DFT results

## ordered Cd0.5Zn0.5S(11-20) surface [No. 160], 6.0 Å thick film
PET-OMat-S (machine-learned potential) results
specific surface energy: 0.36 J m⁻²

## In2GaP2Sb(11-20) surface [No. 156], 4.3 Å thick film
GGA-PBEsol results
remark: doubtful: it includes the strain energy of another functional's geometry
specific surface energy: 0.44 J m⁻²